DFT results

- Ra2LaMoO6 (Fm-3m), -1.5% biaxial strain in the (001) plane: DFT-r2SCAN average volume per atom 16 Å3/atom
- GaAlN2 (Pmc21, no. 26), (001) biaxial strain, ε = -2%: DD-RSH-CAM calculated VBM–CBM gap 5.1 eV
- SrAlF6 (Fm-3m, no. 225), under biaxial strain of +3.6% in the (001) plane, other dimensions fixed: PET-MAD-S 1.6 (machine-learned potential) strain energy E_s 19.33 meV per atom, mean in-plane stress σ_∥ (positive = tensile) 4.150 GPa
- InAl4Sb3As2 (I-4m2, no. 119): r2SCAN+D3(BJ) electron effective mass m* 0.23 m_e